{"formula": "HfTaSe4", "sg": "P-3m1, no. 164", "case": "ε_biax = +1% in the (0001) plane", "xc": "HSE06+D3(BJ)", "electronic density of states near the Fermi level (within about 0.2 eV) [states/eV per atom]": 0.326}
{"formula": "Nb4W2CoNi", "sg": "R-3m, no. 166", "xc": "r2SCAN+rVV10", "electronic density of states near the Fermi level (within about 0.2 eV) [states/eV per atom]": 0.838, "near-EF spin polarization [%]": 2.30, "maximum site-projected spin moment [μ_B]": 1.634}
{"formula": "Pt3Ag7", "sg": "C2/m, no. 12", "case": "ε_biax = -0.75% in the (001) plane", "xc": "DFT-PBEsol", "electronic density of states near the Fermi level (within about 0.2 eV) [states/eV per atom]": 0.391, "E(ε) − E(0) [meV per atom]": 1.133, "⟨σ∥⟩ (tension positive) [GPa]": -1.585}
{"formula": "Nb (niobium)", "xc": "LDA (VWN)", "electronic density of states near the Fermi level (within about 0.2 eV) [states/eV per atom]": 1.573, "Fermi-surface average of vF [10⁵ m/s]": 5.469}
{"formula": "Co2AlSi2", "sg": "P-3m1", "xc": "DFT (r2SCAN)", "electronic density of states near the Fermi level (within about 0.2 eV) [states/eV per atom]": 0.284}
{"formula": "BiGaAs2", "sg": "R3m, no. 160", "case": "same cell size and shape as BiSbAs2", "xc": "rev-vdW-DF2", "electronic density of states near the Fermi level (within about 0.2 eV) [states/eV per atom]": 0.209, "Fermi-surface average of vF [10⁵ m/s]": 4.359}
{"formula": "CuZn2Ge", "sg": "P63/mmc, no. 194", "case": "same cell size and shape as IrZn2Ge", "xc": "vdW-DF-C09", "electronic density of states near the Fermi level (within about 0.2 eV) [states/eV per atom]": 0.308}
{"formula": "Zr2PbP", "sg": "P63/mmc, no. 194", "xc": "vdW-DF3-opt2", "remark": "doubtful: the average over energy may be far from the value at the Fermi level itself, and can even change the other way", "electronic density of states near the Fermi level (within about 0.2 eV) [states/eV per atom]": 0.747}